Computed values

formula; space group; case; theory; surface formation energy [J m-2]
Sb2Se2S; Pnma, orthorhombic; (201) surface plane; r²SCAN+rVV10; 0.30
X1-Lu2SiO5; -; (10-1) surface plane; r²SCAN; 0.95